{"formula": "InLiO", "sg": "P4/mmm, no. 123", "xc": "r2SCAN", "remark": "doubtful: the average over energy may be far from the value at the Fermi level itself, and can even change the other way", "electronic DOS in a window of about ±0.4 eV centered on the Fermi energy [states/eV per atom]": 0.159}
{"formula": "molybdenum dioxide", "sg": "Pbcn, no. 60", "case": "pressure: 5 GPa", "xc": "LDA", "electronic DOS in a window of about ±0.4 eV centered on the Fermi energy [states/eV per atom]": 0.387}
{"formula": "Li2FeO3", "sg": "C2/m", "case": "-1% biaxial strain in the (001) plane", "xc": "vdW-DF", "electronic DOS in a window of about ±0.4 eV centered on the Fermi energy [states/eV per atom]": 0.420, "maximum spin magnetic moment on a single atom [μ_B]": 1.696}
{"formula": "La2Ru3Fe3Si4", "sg": "P2/m, no. 10", "case": "-1.5% axial strain in the [010] direction", "xc": "WC", "electronic DOS in a window of about ±0.4 eV centered on the Fermi energy [states/eV per atom]": 0.835, "DOS spin polarization near E_F [%]": -41.35, "maximum spin magnetic moment on a single atom [μ_B]": 1.330}
{"formula": "VCoSi", "sg": "Pnma, no. 62", "case": "-3% biaxial strain in (100), no Poisson relaxation", "xc": "PBE", "electronic DOS in a window of about ±0.4 eV centered on the Fermi energy [states/eV per atom]": 0.677, "strain energy [meV atom⁻¹]": 37.90, "average in-plane stress (tensile positive) [GPa]": -17.73}
{"formula": "Zr2WVO8", "sg": "Cmmm, no. 65", "case": "-1% equibiaxial strain in (001)", "xc": "PBEsol", "electronic DOS in a window of about ±0.4 eV centered on the Fermi energy [states/eV per atom]": 0.454, "DOS spin polarization near E_F [%]": 75.75, "maximum spin magnetic moment on a single atom [μ_B]": 1.621, "strain energy [meV atom⁻¹]": 1.641, "average in-plane stress (tensile positive) [GPa]": -1.887}
{"formula": "Ba3ZrNb2O9", "sg": "P4/mmm, no. 123", "xc": "PW91", "electronic DOS in a window of about ±0.4 eV centered on the Fermi energy [states/eV per atom]": 0.185}
{"formula": "B2NP", "sg": "P3m1, no. 156", "case": "pressure: 6 GPa", "xc": "LDA", "electronic DOS in a window of about ±0.4 eV centered on the Fermi energy [states/eV per atom]": 0.227}
{"formula": "boron carbide (B13C2)", "case": "+1.5% equibiaxial strain in (10-10)", "xc": "PBEsol", "electronic DOS in a window of about ±0.4 eV centered on the Fermi energy [states/eV per atom]": 0.212}
{"formula": "TaMo3S8", "sg": "Pmm2, no. 25", "xc": "PBE+D3(BJ)", "electronic DOS in a window of about ±0.4 eV centered on the Fermi energy [states/eV per atom]": 0.229}
{"formula": "thallium monotelluride", "sg": "I4/mcm, no. 140", "case": "-2% equibiaxial strain in (100)", "xc": "PBEsol", "remark": "doubtful", "electronic DOS in a window of about ±0.4 eV centered on the Fermi energy [states/eV per atom]": 0.233}
{"formula": "Mo3SnS8", "sg": "Imm2, no. 44", "xc": "rev-vdW-DF2", "electronic DOS in a window of about ±0.4 eV centered on the Fermi energy [states/eV per atom]": 0.224}
{"formula": "RuZrMo4N6", "sg": "P3m1, no. 156", "case": "+2% axial strain in the [1-100] direction", "xc": "PBE+rVV10L", "electronic DOS in a window of about ±0.4 eV centered on the Fermi energy [states/eV per atom]": 0.552}
{"formula": "W2MoSe9", "sg": "Cmmm, no. 65", "xc": "PBE", "electronic DOS in a window of about ±0.4 eV centered on the Fermi energy [states/eV per atom]": 0.825}
{"formula": "CoNi4Si10", "sg": "I4/mmm", "case": "+0.5% biaxial strain in the (001) plane", "xc": "PBE", "electronic DOS in a window of about ±0.4 eV centered on the Fermi energy [states/eV per atom]": 0.251, "strain energy [meV atom⁻¹]": 0.193, "average in-plane stress (tensile positive) [GPa]": 0.713}
{"formula": "B6N5Sb", "sg": "Amm2", "xc": "r2SCAN", "electronic DOS in a window of about ±0.4 eV centered on the Fermi energy [states/eV per atom]": 0.126}
{"formula": "ZrTa7C8", "sg": "I4/mmm, no. 139", "case": "+1.2% equibiaxial strain in (001)", "xc": "PBEsol", "remark": "doubtful", "electronic DOS in a window of about ±0.4 eV centered on the Fermi energy [states/eV per atom]": 0.298}
{"formula": "Mg2ScV", "sg": "Pmmm, no. 47", "case": "spin-paired calculation", "xc": "r2SCAN", "electronic DOS in a window of about ±0.4 eV centered on the Fermi energy [states/eV per atom]": 1.271}
{"formula": "ZrCo2H4", "sg": "I41/a, no. 88", "xc": "PBE", "electronic DOS in a window of about ±0.4 eV centered on the Fermi energy [states/eV per atom]": 0.546, "DOS spin polarization near E_F [%]": -35.55, "maximum spin magnetic moment on a single atom [μ_B]": 1.135}
{"formula": "Sc3C2F", "sg": "P-3m1, no. 164", "case": "P-3m1 site ordering, fraction of unlike pairs = 17%", "xc": "r2SCAN", "electronic DOS in a window of about ±0.4 eV centered on the Fermi energy [states/eV per atom]": 0.474, "relative energy vs. the P-3m1 ordering with 33% heteroatomic pairs [meV atom⁻¹]": 345.2}
{"formula": "Ti2PdZn", "sg": "P4/mmm, no. 123", "case": "lattice fixed to that of Mn2PdZn", "xc": "r2SCAN", "electronic DOS in a window of about ±0.4 eV centered on the Fermi energy [states/eV per atom]": 0.893}
{"formula": "HfNiSi4", "sg": "P2/c, no. 13", "case": "lattice fixed to that of TiNiSi4", "xc": "PBEsol", "electronic DOS in a window of about ±0.4 eV centered on the Fermi energy [states/eV per atom]": 0.339}
{"formula": "WSnSe4", "sg": "Pmn21, no. 31", "xc": "LAK", "electronic DOS in a window of about ±0.4 eV centered on the Fermi energy [states/eV per atom]": 0.351}
{"formula": "CuCo2O4", "sg": "Fd-3m", "xc": "PBEsol", "remark": "doubtful", "electronic DOS in a window of about ±0.4 eV centered on the Fermi energy [states/eV per atom]": 0.614, "DOS spin polarization near E_F [%]": -41.61, "maximum spin magnetic moment on a single atom [μ_B]": 0.268}
{"formula": "Al2WHfN4", "sg": "P3m1", "xc": "PBEsol", "electronic DOS in a window of about ±0.4 eV centered on the Fermi energy [states/eV per atom]": 0.246}
{"formula": "GeWO5", "sg": "Pmma, no. 51", "xc": "PBE", "remark": "doubtful", "electronic DOS in a window of about ±0.4 eV centered on the Fermi energy [states/eV per atom]": 0.160}
{"formula": "Hf4AuCuAl6", "sg": "C2/m, no. 12", "case": "+1% biaxial strain in (001), no Poisson relaxation", "xc": "PBEsol", "electronic DOS in a window of about ±0.4 eV centered on the Fermi energy [states/eV per atom]": 0.653, "strain energy [meV atom⁻¹]": 3.328, "average in-plane stress (tensile positive) [GPa]": 3.231}
{"formula": "Ti8N5", "sg": "P-4m2, no. 115", "case": "+1.5% biaxial strain in (100), no Poisson relaxation", "xc": "r2SCAN", "electronic DOS in a window of about ±0.4 eV centered on the Fermi energy [states/eV per atom]": 0.560, "strain energy [meV atom⁻¹]": 6.920, "average in-plane stress (tensile positive) [GPa]": 6.554}
{"formula": "YZn4Al8", "sg": "I4/mmm", "xc": "PBEsol", "electronic DOS in a window of about ±0.4 eV centered on the Fermi energy [states/eV per atom]": 0.442}
{"formula": "Hf3Zr3CN5", "sg": "Cm, no. 8", "case": "+3% strain along [100], no Poisson relaxation", "xc": "PBE", "electronic DOS in a window of about ±0.4 eV centered on the Fermi energy [states/eV per atom]": 0.277, "strain energy [meV atom⁻¹]": 14.64, "stress along the uniaxial loading direction (positive for tension) [GPa]": 12.68}
{"formula": "Pb5Ge2Si5", "sg": "Pmm2", "xc": "MS2", "electronic DOS in a window of about ±0.4 eV centered on the Fermi energy [states/eV per atom]": 0.155}
{"formula": "HfZrTa2Te8", "sg": "P2/m, no. 10", "case": "-2.4% axial strain in the [010] direction", "xc": "PBE+D3(BJ)", "electronic DOS in a window of about ±0.4 eV centered on the Fermi energy [states/eV per atom]": 0.483, "strain energy [meV atom⁻¹]": 4.573, "stress along the uniaxial loading direction (positive for tension) [GPa]": -2.293}